Relaxed structures from a DFT study of the Ga vacancy at the perfect basal screw dislocation in GaN (P63mc)

They can include metastable forms and reference structures, such as a clean host or a free molecule. Learned potentials proposed many of the starting structures, and made any amorphous part.

The defect in the perfect supercell (Ga287N288, charge -1, net moment 2 μB), relaxed in r2SCAN:
575
Lattice="16.5425 -15.5511 0 16.5425 15.5511 0 0 0 12.7345" pbc="T T T"
N 18.394 -13.475 0.02
N 14.702 -11.005 0.001
N 20.244 -10.991 0.002
Ga 12.869 -10.373 0
Ga 18.382 -10.415 0.002
N 12.862 -8.417 0
N 18.382 -8.431 0.002
N 23.898 -8.415 0
Ga 9.187 -7.779 -0.001
Ga 14.703 -7.783 0
Ga 20.215 -7.791 0.001
N 9.186 -5.826 0
N 14.701 -5.826 0
N 20.219 -5.829 0
N 25.736 -5.825 0
Ga 12.864 -5.19 0
Ga 18.38 -5.195 0
Ga 23.898 -5.187 0
N 12.864 -3.235 0
N 18.38 -3.238 0
N 23.896 -3.234 0
N 29.407 -3.236 -0.001
Ga 9.183 -2.595 -0.001
Ga 14.703 -2.601 0
Ga 20.218 -2.601 0
Ga 25.735 -2.595 -0.001
N 3.892 -0.717 0.002
N 9.187 -0.641 -0.001
N 14.703 -0.646 0
N 20.218 -0.646 0
N 25.73 -0.642 -0.001
Ga 12.865 -0.007 -0.001
Ga 18.38 -0.009 0
Ga 23.894 -0.006 -0.001
N 12.867 1.946 0
N 18.38 1.944 0
N 23.893 1.948 -0.001
N 7.354 1.952 0
N 29.407 1.952 -0.001
Ga 3.645 2.572 0.005
Ga 9.189 2.588 0
Ga 14.704 2.584 -0.001
Ga 20.218 2.583 -0.001
Ga 25.733 2.587 -0.001
N 9.194 4.542 0
N 14.705 4.536 0
N 20.218 4.535 -0.001
N 25.73 4.541 0
Ga 7.354 5.181 0
Ga 12.867 5.177 0
Ga 18.38 5.174 -0.001
Ga 23.894 5.178 -0.001
N 12.866 7.128 -0.001
N 18.38 7.125 -0.001
N 23.893 7.13 -0.001
Ga 9.193 7.772 0
Ga 14.705 7.766 -0.001
N 14.703 9.713 -0.001
N 15.618 -13.592 1.594
Ga 17.481 -12.98 1.567
N 11.944 -11.008 1.592
N 17.451 -10.992 1.613
Ga 15.625 -10.372 1.595
Ga 21.141 -10.367 1.59
N 10.106 -8.417 1.591
N 15.618 -8.412 1.593
N 21.143 -8.409 1.596
Ga 11.945 -7.781 1.592
Ga 17.463 -7.791 1.589
Ga 22.978 -7.778 1.592
N 6.432 -5.83 1.591
N 11.944 -5.826 1.592
N 17.461 -5.83 1.592
N 22.979 -5.823 1.592
Ga 10.106 -5.188 1.591
Ga 15.623 -5.193 1.592
Ga 21.138 -5.192 1.591
Ga 26.655 -5.186 1.591
N 4.591 -3.247 1.593
N 10.106 -3.234 1.59
N 15.622 -3.237 1.592
N 21.138 -3.236 1.591
N 26.652 -3.233 1.591
Ga 6.422 -2.592 1.59
Ga 11.944 -2.597 1.591
Ga 17.461 -2.601 1.591
Ga 22.977 -2.598 1.591
Ga 28.493 -2.593 1.589
N 6.439 -0.639 1.599
N 11.946 -0.644 1.591
N 17.46 -0.646 1.591
N 22.974 -0.644 1.591
N 28.486 -0.64 1.589
Ga 4.591 0.027 1.617
Ga 10.107 -0.004 1.59
Ga 15.622 -0.008 1.591
Ga 21.137 -0.008 1.591
Ga 26.652 -0.003 1.59
Ga 32.15 0.019 1.566
N 10.111 1.949 1.592
N 15.623 1.945 1.591
N 21.137 1.946 1.591
N 4.606 1.963 1.602
N 26.65 1.951 1.591
Ga 6.434 2.594 1.592
Ga 11.947 2.586 1.591
Ga 17.461 2.583 1.591
Ga 22.975 2.585 1.591
Ga 28.492 2.588 1.59
N 6.442 4.548 1.595
N 11.949 4.539 1.592
N 17.461 4.535 1.591
N 22.974 4.538 1.591
Ga 10.111 5.18 1.592
Ga 15.623 5.175 1.591
Ga 21.137 5.176 1.591
Ga 26.651 5.179 1.591
N 10.112 7.133 1.592
N 15.623 7.126 1.592
N 21.137 7.127 1.591
Ga 11.95 7.772 1.591
Ga 17.461 7.766 1.591
Ga 22.974 7.77 1.591
N 11.949 9.724 1.591
N 17.461 9.715 1.591
Ga 15.621 10.357 1.589
Ga 21.134 10.357 1.592
N 15.619 12.302 1.587
Ga 17.467 12.935 1.573
N 0.816 -0.716 1.774
N 18.386 -13.587 3.196
Ga 14.708 -12.961 3.182
N 14.698 -11.006 3.188
N 20.222 -10.998 3.186
Ga 12.865 -10.372 3.184
Ga 18.377 -10.368 3.185
N 12.863 -8.416 3.184
N 18.383 -8.41 3.189
N 23.899 -8.414 3.185
Ga 9.188 -7.779 3.183
Ga 14.703 -7.781 3.184
Ga 20.22 -7.779 3.185
N 9.187 -5.826 3.183
N 14.702 -5.825 3.185
N 20.22 -5.823 3.185
N 25.736 -5.825 3.184
Ga 7.348 -5.186 3.182
Ga 12.864 -5.189 3.183
Ga 18.38 -5.193 3.183
Ga 23.897 -5.187 3.184
N 7.349 -3.234 3.181
N 12.864 -3.235 3.183
N 18.38 -3.237 3.184
N 23.896 -3.233 3.184
N 29.411 -3.233 3.182
Ga 3.672 -2.595 3.18
Ga 9.186 -2.595 3.182
Ga 14.703 -2.6 3.183
Ga 20.218 -2.6 3.183
Ga 25.735 -2.595 3.183
N 3.683 -0.642 3.191
N 9.193 -0.642 3.184
N 14.703 -0.645 3.183
N 20.217 -0.646 3.183
N 25.731 -0.642 3.183
N 31.238 -0.638 3.182
Ga 1.862 0.027 3.188
Ga 7.355 0.001 3.187
Ga 12.865 -0.006 3.183
Ga 18.38 -0.009 3.183
Ga 23.895 -0.005 3.183
Ga 29.406 0 3.182
N 12.867 1.947 3.183
N 18.38 1.945 3.183
N 23.893 1.948 3.183
N 7.358 1.953 3.186
N 29.405 1.953 3.184
Ga 3.675 2.601 3.183
Ga 9.192 2.59 3.184
Ga 14.704 2.584 3.183
Ga 20.218 2.584 3.183
Ga 25.733 2.588 3.183
N 9.195 4.543 3.185
N 14.705 4.537 3.184
N 20.218 4.537 3.183
N 25.73 4.541 3.183
Ga 7.355 5.183 3.185
Ga 12.867 5.178 3.183
Ga 18.38 5.176 3.183
Ga 23.893 5.178 3.183
N 12.868 7.131 3.183
N 18.38 7.127 3.183
N 23.892 7.131 3.183
Ga 9.193 7.773 3.184
Ga 14.706 7.77 3.184
Ga 20.218 7.767 3.183
N 14.705 9.72 3.185
N 20.219 9.716 3.184
Ga 12.87 10.366 3.182
Ga 18.381 10.358 3.183
N 18.384 12.303 3.181
Ga 14.711 12.962 3.175
N 15.623 -13.599 4.776
Ga 17.462 -12.958 4.778
N 11.943 -11.008 4.777
N 17.461 -11.003 4.782
Ga 15.623 -10.373 4.777
Ga 21.138 -10.368 4.777
N 10.106 -8.417 4.775
N 15.622 -8.416 4.777
N 21.141 -8.413 4.778
Ga 11.946 -7.781 4.776
Ga 17.462 -7.78 4.777
Ga 22.978 -7.778 4.776
N 6.431 -5.827 4.774
N 11.944 -5.826 4.776
N 17.46 -5.824 4.777
N 22.978 -5.824 4.776
Ga 10.106 -5.188 4.775
Ga 15.622 -5.19 4.776
Ga 21.139 -5.189 4.776
Ga 26.655 -5.186 4.775
N 4.594 -3.235 4.773
N 10.107 -3.234 4.774
N 15.622 -3.235 4.776
N 21.138 -3.234 4.776
N 26.654 -3.233 4.775
Ga 6.43 -2.594 4.774
Ga 11.945 -2.597 4.775
Ga 17.461 -2.6 4.775
Ga 22.977 -2.597 4.775
Ga 28.495 -2.593 4.774
N 0.924 -0.638 4.775
N 6.437 -0.641 4.776
N 11.948 -0.644 4.775
N 17.46 -0.646 4.775
N 22.974 -0.643 4.774
N 28.487 -0.641 4.775
Ga 4.599 0.002 4.78
Ga 10.11 -0.004 4.776
Ga 15.622 -0.008 4.775
Ga 21.137 -0.007 4.775
Ga 26.652 -0.003 4.775
Ga 32.17 -0.002 4.769
N 10.112 1.95 4.776
N 15.623 1.945 4.775
N 21.137 1.946 4.775
N 4.599 1.956 4.777
N 26.649 1.95 4.775
Ga 6.434 2.591 4.776
Ga 11.948 2.587 4.776
Ga 17.461 2.584 4.775
Ga 22.975 2.586 4.775
Ga 28.491 2.588 4.776
N 6.437 4.546 4.777
N 11.95 4.54 4.776
N 17.461 4.536 4.775
N 22.974 4.539 4.775
Ga 10.112 5.181 4.776
Ga 15.624 5.177 4.775
Ga 21.136 5.177 4.775
Ga 26.65 5.18 4.776
N 10.113 7.134 4.776
N 15.624 7.128 4.775
N 21.137 7.128 4.775
Ga 11.95 7.773 4.775
Ga 17.461 7.77 4.775
Ga 22.973 7.771 4.775
N 11.95 9.726 4.775
N 17.461 9.72 4.775
Ga 15.625 10.368 4.774
Ga 21.134 10.365 4.774
N 15.626 12.319 4.771
Ga 17.466 12.962 4.768
N 18.382 -13.594 6.369
Ga 14.708 -12.966 6.37
N 14.702 -11.009 6.369
N 20.221 -11.004 6.369
Ga 12.867 -10.373 6.368
Ga 18.38 -10.372 6.372
N 12.864 -8.417 6.367
N 18.381 -8.415 6.369
N 23.899 -8.416 6.368
Ga 9.188 -7.78 6.367
Ga 14.704 -7.782 6.369
Ga 20.219 -7.78 6.369
N 9.188 -5.826 6.367
N 14.702 -5.827 6.368
N 20.219 -5.825 6.368
N 25.735 -5.825 6.367
Ga 7.349 -5.187 6.367
Ga 12.864 -5.19 6.367
Ga 18.38 -5.19 6.368
Ga 23.897 -5.187 6.367
N 7.351 -3.234 6.366
N 12.864 -3.235 6.367
N 18.38 -3.235 6.367
N 23.896 -3.234 6.367
N 29.412 -3.233 6.366
Ga 3.673 -2.593 6.366
Ga 9.187 -2.595 6.367
Ga 14.703 -2.599 6.367
Ga 20.218 -2.599 6.367
Ga 25.736 -2.595 6.367
N 3.68 -0.641 6.364
N 9.192 -0.642 6.367
N 14.704 -0.645 6.367
N 20.217 -0.645 6.367
N 25.729 -0.642 6.365
N 31.248 -0.64 6.364
Ga 1.84 0.004 6.37
Ga 7.352 -0.001 6.368
Ga 12.866 -0.006 6.367
Ga 18.38 -0.008 6.367
Ga 23.894 -0.005 6.366
Ga 29.413 -0.003 6.367
N 12.868 1.947 6.367
N 18.38 1.945 6.367
N 23.893 1.948 6.366
N 7.356 1.952 6.368
N 29.407 1.951 6.367
Ga 3.675 2.591 6.37
Ga 9.191 2.589 6.368
Ga 14.705 2.585 6.367
Ga 20.218 2.584 6.367
Ga 25.732 2.588 6.367
N 9.194 4.543 6.367
N 14.705 4.537 6.367
N 20.218 4.536 6.366
N 25.73 4.542 6.367
Ga 7.353 5.181 6.368
Ga 12.868 5.18 6.367
Ga 18.38 5.176 6.367
Ga 23.893 5.179 6.367
N 12.869 7.132 6.367
N 18.38 7.127 6.366
N 23.892 7.132 6.366
Ga 9.193 7.773 6.367
Ga 14.707 7.773 6.367
Ga 20.217 7.771 6.366
N 14.707 9.725 6.366
N 20.217 9.721 6.366
Ga 12.871 10.367 6.367
Ga 18.378 10.367 6.367
N 18.38 12.316 6.363
Ga 14.712 12.961 6.368
N 0.926 -0.639 7.94
N 15.623 -13.602 7.96
Ga 17.465 -12.968 7.971
N 11.943 -11.008 7.958
N 17.461 -11.009 7.959
Ga 15.624 -10.377 7.962
Ga 21.137 -10.371 7.963
N 10.106 -8.418 7.959
N 15.622 -8.418 7.96
N 21.141 -8.415 7.959
Ga 11.946 -7.781 7.96
Ga 17.462 -7.783 7.962
Ga 22.977 -7.779 7.96
N 6.431 -5.828 7.958
N 11.944 -5.827 7.959
N 17.46 -5.826 7.959
N 22.978 -5.825 7.959
Ga 10.106 -5.188 7.959
Ga 15.622 -5.191 7.96
Ga 21.138 -5.189 7.96
Ga 26.656 -5.186 7.959
N 4.596 -3.236 7.955
N 10.107 -3.235 7.959
N 15.622 -3.236 7.959
N 21.138 -3.235 7.959
N 26.653 -3.234 7.958
Ga 6.429 -2.593 7.958
Ga 11.945 -2.598 7.959
Ga 17.461 -2.6 7.96
Ga 22.977 -2.597 7.959
Ga 28.495 -2.593 7.959
N 6.434 -0.641 7.956
N 11.948 -0.644 7.959
N 17.46 -0.646 7.959
N 22.974 -0.643 7.958
N 28.483 -0.641 7.954
Ga 4.59 0 7.958
Ga 10.109 -0.004 7.958
Ga 15.623 -0.008 7.959
Ga 21.137 -0.007 7.959
Ga 26.651 -0.003 7.957
Ga 32.173 -0.01 7.969
N 10.112 1.949 7.959
N 15.623 1.945 7.959
N 21.137 1.946 7.958
N 4.597 1.954 7.959
N 26.649 1.951 7.958
Ga 6.431 2.59 7.96
Ga 11.948 2.587 7.959
Ga 17.461 2.583 7.958
Ga 22.975 2.586 7.958
Ga 28.491 2.588 7.96
N 6.436 4.545 7.959
N 11.95 4.54 7.958
N 17.461 4.535 7.958
N 22.974 4.538 7.958
Ga 10.112 5.181 7.959
Ga 15.624 5.176 7.958
Ga 21.137 5.176 7.958
Ga 26.651 5.179 7.959
N 10.113 7.134 7.959
N 15.624 7.127 7.957
N 21.137 7.127 7.957
Ga 11.95 7.773 7.959
Ga 17.461 7.769 7.957
Ga 22.973 7.771 7.958
N 11.95 9.725 7.958
N 17.461 9.717 7.955
Ga 15.626 10.368 7.96
Ga 21.134 10.364 7.958
N 15.626 12.317 7.96
Ga 17.467 12.966 7.966
N 18.384 -13.601 9.549
N 29.41 -3.235 9.549
Ga 3.668 -2.596 9.549
Ga 25.735 -2.595 9.55
N 3.678 -0.646 9.54
N 9.191 -0.643 9.549
N 25.73 -0.642 9.549
N 31.225 -0.638 9.544
Ga 7.352 0 9.546
Ga 29.408 -0.001 9.548
N 29.404 1.953 9.55
N 9.195 4.542 9.55
N 14.705 4.536 9.55
N 20.218 4.536 9.55
Ga 18.38 5.175 9.55
N 18.38 7.125 9.549
N 23.892 7.131 9.55
Ga 14.706 7.769 9.549
Ga 20.217 7.766 9.549
N 14.705 9.717 9.547
N 20.22 9.712 9.547
Ga 18.381 10.36 9.548
N 18.387 12.295 9.543
Ga 14.712 -12.97 9.558
N 14.7 -11.01 9.55
N 20.222 -11.004 9.552
Ga 12.868 -10.374 9.551
Ga 18.376 -10.378 9.559
N 12.863 -8.418 9.551
N 18.382 -8.416 9.55
N 23.899 -8.415 9.55
Ga 9.188 -7.78 9.55
Ga 14.704 -7.784 9.553
Ga 20.218 -7.782 9.552
N 9.187 -5.826 9.55
N 14.702 -5.827 9.551
N 20.219 -5.825 9.55
N 25.735 -5.825 9.55
Ga 7.348 -5.186 9.55
Ga 12.864 -5.19 9.551
Ga 18.38 -5.194 9.553
Ga 23.897 -5.188 9.551
N 7.349 -3.234 9.551
N 12.864 -3.236 9.551
N 18.38 -3.238 9.551
N 23.896 -3.234 9.55
Ga 9.185 -2.595 9.551
Ga 14.703 -2.6 9.551
Ga 20.218 -2.6 9.551
N 14.703 -0.646 9.551
N 20.218 -0.646 9.55
Ga 1.826 -0.008 9.592
Ga 12.865 -0.007 9.551
Ga 18.38 -0.009 9.551
Ga 23.894 -0.005 9.55
N 12.867 1.946 9.55
N 18.38 1.944 9.55
N 23.893 1.948 9.55
N 7.356 1.952 9.55
Ga 3.667 2.59 9.556
Ga 9.19 2.589 9.55
Ga 14.704 2.584 9.55
Ga 20.218 2.584 9.55
Ga 25.733 2.587 9.55
N 25.73 4.541 9.55
Ga 7.354 5.181 9.551
Ga 12.867 5.178 9.55
Ga 23.893 5.178 9.55
N 12.867 7.13 9.55
Ga 9.193 7.772 9.55
Ga 12.871 10.367 9.55
Ga 14.713 12.966 9.558
N 0.851 -0.706 11.025
N 15.619 -13.602 11.143
N 11.944 -11.008 11.143
N 17.455 -11.007 11.133
Ga 15.631 -10.379 11.142
Ga 21.14 -10.37 11.146
N 10.106 -8.418 11.142
N 15.62 -8.417 11.143
N 21.143 -8.411 11.14
Ga 11.946 -7.781 11.143
Ga 17.464 -7.793 11.148
Ga 22.977 -7.779 11.143
N 6.433 -5.831 11.142
N 11.944 -5.826 11.143
N 17.461 -5.831 11.144
N 22.979 -5.824 11.143
Ga 10.106 -5.188 11.142
Ga 15.624 -5.194 11.143
Ga 21.138 -5.192 11.144
Ga 26.656 -5.186 11.142
N 4.592 -3.249 11.136
N 10.106 -3.234 11.143
N 15.622 -3.238 11.143
N 21.138 -3.237 11.143
N 26.652 -3.234 11.142
Ga 6.421 -2.591 11.141
Ga 11.944 -2.598 11.143
Ga 17.461 -2.601 11.143
Ga 22.977 -2.598 11.142
Ga 28.494 -2.594 11.14
N 6.436 -0.639 11.135
N 11.946 -0.644 11.142
N 17.46 -0.647 11.143
N 22.974 -0.644 11.142
N 28.483 -0.642 11.14
Ga 4.581 0.021 11.113
Ga 10.106 -0.004 11.143
Ga 15.622 -0.009 11.143
Ga 21.137 -0.008 11.142
Ga 26.651 -0.003 11.141
N 10.111 1.949 11.142
N 15.623 1.944 11.142
N 21.137 1.945 11.142
N 4.601 1.96 11.139
N 26.649 1.95 11.142
Ga 6.429 2.592 11.143
Ga 11.947 2.586 11.142
Ga 17.461 2.583 11.142
Ga 22.975 2.585 11.142
Ga 28.492 2.588 11.142
N 6.441 4.546 11.141
N 11.949 4.539 11.142
N 17.461 4.534 11.142
N 22.974 4.538 11.142
Ga 10.111 5.18 11.143
Ga 15.623 5.175 11.142
Ga 21.137 5.175 11.142
Ga 26.651 5.179 11.142
N 10.112 7.133 11.142
N 15.623 7.125 11.141
N 21.137 7.126 11.142
Ga 11.95 7.772 11.142
Ga 17.461 7.765 11.14
Ga 22.974 7.769 11.142
N 11.949 9.723 11.141
N 17.46 9.712 11.139
Ga 15.623 10.36 11.142
Ga 21.135 10.356 11.138
N 15.615 12.295 11.145
Ga 17.457 12.987 11.133
Ga 17.486 -13.011 11.184
Ga 32.206 -0.01 11.15
Ga 14.713 -12.963 12.729
Ga 7.347 -5.186 12.733
N 7.346 -3.233 12.733
Ga 3.655 -2.619 12.728
N 31.236 -0.646 12.729
Ga 7.343 -0.002 12.733
Ga 29.411 -0.002 12.728
Ga 20.217 7.766 12.733
N 20.218 9.716 12.732
Ga 12.87 10.365 12.733
Ga 18.376 10.354 12.729
N 18.375 12.302 12.726
Ga 14.709 12.956 12.728
